Computed values

monoclinic Pb2O3(001) surface [P21/c, #14], 3.6 Å thick
functional: r²SCAN+rVV10
IP: 5.7 eV

monoclinic AgH3NBr(010) surface [P21/m, #11], 11.8 Å thick
functional: rev-vdW-DF2
IP: 5.4 eV